- Mg4IrNiIn2 [No. 187], Mn on the Mg site (Mn_Mg) (next to 3 In, 3 Ir, 4 Mg and 1 Ni), 1 of 16 replaced: GGA-PBEsol substitution energy 0.8 eV